DFT results

With r2SCAN+rVV10, we obtain for BaCeAgS₃ [Cmcm, No. 63] an n-type DOS effective mass of 1.0 m_e, an effective density of states at the conduction band edge at 300 K of 2.6e+19 cm^-3, an energy separation to the next conduction band of the same spin of 0.16 eV, a hole density-of-states effective mass of 32 m_e, a valence band effective density of states Nv at 300 K of 4.6e+21 cm^-3 and a VB1–VB2 splitting in the spin channel of the VBM of 0.00 eV. With DFT (r2SCAN), we obtain for ZrPd4Au3 [I4/mmm] a distance between the nearest palladium and gold atoms of 2.80 Å and a distance between the nearest zirconium and palladium atoms of 2.80 Å. Calculations on Ba8Rh3Ag2 [C2/m] with DFT (r2SCAN) yield a V/N of 41.8 Å³ per atom. Calculations on YGa₅Al [P4/mmm, No. 123] with DFT (r2SCAN) yield an unscreened Drude plasma energy of 6.17 eV, a minimum unscreened plasma energy over polarizations of 5.70 eV, a lowest plasmon frequency of 14.19 eV, a plasmonic FOM (−Re ε/Im ε) at 633 nm of 0.59, a percentage of solar radiation absorbed by an opaque slab of 24 % and a daylight transmission at 10 nm thickness of 9 %.